Simulation summary

## MgBi2Te4 in R-3m
rVV10 results
average volume per atom: 33.6 Å³ per atom

## Ni4Pd, (100) thin film, ≈7-Å-thick layer, film plane {211} in the underlying cubic frame
PBEsol+DMFT results
largest paramagnetic-state d-shell local moment at long times: 0.790 μ_B
highest instantaneous on-site magnetic moment of the d electrons: 1.044 μ_B
quasiparticle mass enhancement: 3.311

## Sc3Rh4Zn in R-3m, (10-10) surface, 3.8 Å film
HSE06 results
work function φ: 3.72 eV

## AgGe3Sr in I4mm, neutral Ag vacancy (V_Ag), 25-atom simulation cell
r2SCAN results
mean outward relaxation of the nearest neighbours around the defect: -0.242 Å
max. displacement of host atoms: 0.290 Å

## CdMg3O7Zn3 in Cm
vdW-DF2 results
calculated width of the largest electronic gap close to E_F: 1.544 eV
calculated highest occupied to lowest unoccupied eigenvalue gap: 1.544 eV

## A15 GeMo3
PBEsol+DMFT results
largest paramagnetic-state d-shell local moment at long times: 0.078 μ_B
highest instantaneous on-site magnetic moment of the d electrons: 1.749 μ_B
quasiparticle mass enhancement: 1.102

## MgCd2Y4Ag in I4mm
SG4 results
DOS within ~0.4 eV of E_F: 0.939 states/eV per atom

## Ga5InP3Sb3 in P1, neutral Sb vacancy (V_Sb) (site 3 of 3), 24-atom supercell, referenced to the pure elements
HSE06 results
remark: doubtful: it includes the strain energy of another functional's geometry
formation energy: 2.75 eV

## Zr4NbCN4 in R3m
v2-sregTM results
DOS within ~0.4 eV of E_F: 0.355 states/eV per atom

## Al2As2Ga4PSb3 in P1
MS2 results
remark: doubtful: it includes the strain energy of another functional's geometry
formation enthalpy: -0.26 eV atom⁻¹

## Sc3Ru2Al in P4/mmm, (110) surface, 9.1 Å film
SOGGA results
remark: doubtful: it includes the strain energy of another functional's geometry
E_surf: 2.00 J/m2

## CuIn2Se3Cl in Cm
SevenNet-l3i5 (machine-learned potential) results
lowest optical-branch frequency at the BZ center (negative for an imaginary mode): 39.58 cm^-1